We ran PBEsol on V_Y^× (11-fold site) in RuY6Sb2 (space group P-62m, hexagonal) (27-atom cell) and found that its density of states within about 0.4 eV of the Fermi level is 0.979 states/eV per atom. When Se_I in H6AlO4I (space group C2/c, monoclinic) (1 in 4) is calculated with r2SCAN, the net spin moment of the cell is 1 μB and the largest spin moment on one atom is 0.540 μB. We ran PBEsol on Fe2NbZrP2 (space group Pmn21, orthorhombic) and found that its longitudinal speed of sound in a polycrystal is 7.513 km/s, its transverse speed of sound in a polycrystal is 4.298 km/s and its elastic Debye temperature is 605.2 K. We ran LDA on GaZr3O (space group Cmcm, orthorhombic) and found that its density of states within about 0.4 eV of the Fermi level is 0.610 states/eV per atom. When the (11-20) face of AlTaN2 (space group P3m1, trigonal) (7.8 Å film) is calculated with r2SCAN, the computed band gap is 0.00 eV. We ran PET-OMat-S (machine-learned potential) on Zn2SrCs2S4 (space group C2/m, monoclinic) and found that its lowest optical phonon at the zone centre (negative if imaginary) is 39.46 cm⁻¹. When Ta_Na^× in ordered Na0.5Li0.5TaS2 (space group P-3m1, trigonal) (72-atom cell, from the pure elements) is calculated with HSE06 (remark: doubtful: it includes the strain energy of another functional's geometry), the formation energy is 4.57 eV. We ran TASK on the (110) surface of Au4Ag5 (space group I4/mmm) (18.3 Å film) and found that its work function is 4.22 eV. We ran PBEsol on V_Y^× (next to 5 As and 1 Sb) in ordered YAs0.75Sb0.25 (space group Cmmm, orthorhombic) (32-atom cell) and found that its density of states within about 0.4 eV of the Fermi level is 0.320 states/eV per atom. We ran HSE06 on As substituting for N (site 1 of 2) in orthorhombic MgSiN2 (space group Pna21) (1 in 16) and found that its lattice constant a is 5.278 Å, its lattice constant b is 6.594 Å, its lattice constant c is 5.115 Å, its mean distance from the doped site to its 2 nearest neighbours is 2.197 Å and its change in volume per atom is 5.265 %. We ran LDA on a neutral Ge-on-P antisite in BaGeP2 (space group I-42d) (32-atom cell, from the pure elements) (remark: doubtful: it includes the strain energy of another functional's geometry) and found that its formation energy is 1.10 eV. We ran r2SCAN on Ta_Ti in karrooite (magnesium dititanate) (1 in 12) and found that its net spin moment of the cell is 1 μB and its largest spin moment on one atom is 0.116 μB. We ran HSE06 on orthorhombic ruthenium diboride (remark: doubtful: it includes the strain energy of another functional's geometry) and found that its formation energy is -0.39 eV per atom. When Si27PC4 (space group P1, triclinic) (middle pair) is calculated with HSE06, the density of states within about 0.4 eV of the Fermi level is 0.103 states/eV per atom. We ran PET-MAD-S 1.6 (machine-learned potential) on Al3AuY3Ge2 (space group P-62m, hexagonal) and found that its bulk modulus is 84 GPa. When CuCo2Zr3 (space group P4/mmm, tetragonal) is calculated with optPBE-vdW (remark: doubtful: it includes the strain energy of another functional's geometry), the formation energy is -0.27 eV per atom. We ran PBEsol on Ni5Mn2Cr (space group I4/mmm, tetragonal) (remark: doubtful) and found that its density of states within about 0.4 eV of the Fermi level is 1.011 states/eV per atom, its spin polarisation near the Fermi level is 4.60 %, its shear modulus (Hill average) is 106.9 GPa, its Young's modulus (Hill average) is 271.8 GPa, its elastic constant C11 is 375.4 GPa and its elastic constant C12 is 58.99 GPa. We ran PBEsol+D3(BJ) on the (010) face of SrHOI (space group Pnma, orthorhombic) (6.3 Å film) and found that its computed band gap is 3.65 eV. When the (110) face of RhMo (space group P4/mmm, tetragonal) (5.8 Å film) is calculated with MS0 (remark: doubtful: it includes the strain energy of another functional's geometry), the surface energy is 3.26 J/m². We ran r2SCAN on the (010) surface of SrAgAl2Si (space group Imm2) (8.8 Å film) and found that its mean distance to the nearest neighbour is 2.700 Å, its distance between the film's outermost nuclei is 7.094 Å and its shortest distance between two atoms is 2.490 Å. We ran HSE06 on As_S in CuMgKS2 (space group P-1, triclinic) (1 in 12) and found that its computed widest gap near the Fermi level is 1.846 eV, its computed gap between filled and empty levels is 1.183 eV, its net spin moment of the cell is 1 μB and its largest spin moment on one atom is 0.219 μB. When the (110) face of Ni5PdFe4 (space group Pmmm, orthorhombic) (6.1 Å film) is calculated with PBEsol, the mean distance to the nearest neighbour is 2.443 Å, the distance between the film's outermost nuclei is 4.316 Å and the shortest distance between two atoms is 2.419 Å. We ran PBEsol on stannite silver zinc tin sulfide and found that its computed gap between filled and empty levels is 0.123 eV and its computed widest gap near the Fermi level is 0.241 eV. We ran HSE06+D3(BJ) on Hf3Te2 (space group I4/mmm, tetragonal) (remark: doubtful: it includes the strain energy of another functional's geometry) and found that its formation energy is -0.75 eV per atom.